{"formula": "triclinic Re2O7", "sg": "P-1", "xc": "DFT-r2SCAN", "magnetic moment [Bohr magnetons per atom]": 0.00}
{"formula": "tetragonal GaN", "sg": "P42/mnm", "xc": "DFT-r2SCAN", "magnetic moment [Bohr magnetons per atom]": 0.00}
{"formula": "hexagonal RuBe3", "sg": "P63/mmc", "xc": "DFT-r2SCAN", "magnetic moment [Bohr magnetons per atom]": 0.00}
{"formula": "Ta2Co3Si", "sg": "P63/mmc", "case": "(11-23) surface", "xc": "DFT-r2SCAN", "surface energy σ [J/m²]": 2.92}
{"formula": "rhombohedral Ac6WO12", "sg": "R-3", "xc": "r2SCAN+rVV10", "electron effective mass m* [m_e]": 7.44}
{"formula": "tetragonal ZnAl6As4Se4", "sg": "I-42m", "xc": "r2SCAN+rVV10", "ρ_calc [g/cm3]": 4.02, "decomposition energy (negative if stable) [meV/atom]": 10, "cohesive energy (E_coh) [eV per atom]": 3.92}
{"formula": "beta-SeO2", "xc": "an optimally tuned hybrid with spin-orbit coupling", "calculated bandgap [eV]": 5.91}
{"formula": "triclinic Sr5O2(AsO3)(AsO4)", "sg": "P1", "case": "(010) face", "xc": "DFT-r2SCAN", "remark": "perhaps lowered by a distortion", "surface energy σ [J/m²]": 0.58}